Calculated properties

compound; symmetry; functional; result
trigonal Hf4S2Se3Te3; P3m1; r²SCAN+rVV10; enthalpy of formation -1.21 eV/atom
orthorhombic SnSi2O6; C222; RPBE; calculated minimum direct band gap 3.241 eV